- In0.5Ga0.5P/In0.5Al0.5As0.875P0.125 on GaAs(001): HSE06 with spin–orbit coupling electron barrier from the first layer into the second -0.0130 eV, hole barrier from the first layer into the second -0.298 eV, theoretical first layer's gap 1.94 eV, theoretical second layer's gap 1.63 eV
- MnTe (0001) covered by Au (110): r²SCAN+rVV10 with HSE06 band edges (remark: this method failed a lab check: a barrier's change between two metals on one substrate) electron barrier 0.942 eV, hole barrier 0.123 eV
- Bi2O3 (10-1) with a BaSrTi2O6 (110) [perovskite (100)] overlayer: r²SCAN+rVV10 work of separation 1.03 J/m², shortest distance across 1.86 Å, interface dipole 1.03 eV
- Al2YSi2 (space group P-3m1), (0001)-oriented surface: DFT (r2SCAN) surface energy 0.9 J/m²